We ran rev-vdW-DF2 on the reaction Nb(N(CH3)2)* + H* → Nb* + HN(CH3)2* on Si-terminated NbSi2(10-12) and found that its r(Nb···N) of the scissile bond in the transition structure is 3.71 angstrom, its transition-state N–H distance for the bond being formed is 1.54 angstrom, its ν_imag of the transition state (magnitude, slab frozen) is 983 cm-1, its net Bader charge of the adsorbate at the transition state is -0.16 e and its ZPVE correction to the forward barrier height is -0.05 eV.